Simulation summary

formula  symmetry  theory  remark  formation energy [eV atom⁻¹]
Br6GeScTl  P312  PET-MAD-S 1.6 (machine-learned potential)  -  -1.4
CuPd2Sn  Fm-3m  BEEF-vdW  -  -0.4
ScSb3SeTe5  R3m  r2SCAN+D3(BJ)  -  -0.5
Cd2HgSSe2TeZn  Pm  PBEsol+D3(BJ)  -  -0.4
Cs2LiNa3P2  Pm  DFT (LDA)  -  -0.4
Au4CsP2Rb  I-4m2  DFT-r2SCAN  -  -0.5
MgPbYZn2  I-4m2  r2SCAN-L  -  -0.2
Ni2PdPt3Sb6  R-3  r2SCAN+rVV10  -  -0.4
In3Ga2P3Sb2  R3m  DFT-r2SCAN  -  -0.2
Ag3V  Pm-3m  DFT-r2SCAN  -  0.3
AsLiRhY  F-43m  vdW-DF  -  -0.8
Ir2RuW  Ama2  vdW-DF-cx  doubtful: it includes the strain energy of another functional's geometry  -0.3
LaO6Sr2Ta  C2/m  DFT-r2SCAN  -  -3.4
half-Heusler LuNiSb  -  DFT-PBEsol  -  -0.9
AsCa2ClI2Mg  Pm  PET-MAD-S 1.6 (machine-learned potential)  -  -1.6
PbSe2Te2Zn3  Amm2  DFT (LDA)  -  -0.4
Mn2Pb2S3Te  Pm  MACE-MPA-0 (machine-learned potential)  not the ground state  -0.4
CsRbLi2Br2Cl2  Amm2  MS1  -  -1.9
ordered Mg0.25Zn0.75Se  R3m  PET-OMat-S (machine-learned potential)  -  -0.8
BaSr2H3O3Br3  R3  DFT-r2SCAN  -  -2.2
ordered HfS1.5Se0.5  Pm  DFT-r2SCAN  doubtful: it includes the strain energy of another functional's geometry  -1.8
In5GaP4Sb2  P3m1  DFT-HSE06  doubtful: it includes the strain energy of another functional's geometry  -0.2
Ag2MgSe4Si  I-42m  DFT (LDA)  -  -0.4
CGe2Si7  R3m  PET-OMat-S (machine-learned potential)  -  0.2
ordered Al0.75Ga0.25Te  Pm-3m  DFT-r2SCAN  -  -0.2
As2PSc6Se3  C2/m  SCAN  doubtful: it includes the strain energy of another functional's geometry  -1.7
hexagonal zirconium monoxide  -  revTPSS  doubtful: it includes the strain energy of another functional's geometry  -2.8
Ba2SrZnS4  P2/m  DFT-HSE06  doubtful: it includes the strain energy of another functional's geometry  -1.7
Cl2CsIn  C2/c  DFT (LDA)  -  -1.5
Sc2Se3 (scandium(III) selenide)  P21/m  PET-OMat-S (machine-learned potential)  -  -1.7
Sr2AuO2Br  R-3m  r2SCAN+D4  doubtful: it includes the strain energy of another functional's geometry  -2.3
Ge2O7ScY  C2  DFT-HSE06  -  -2.7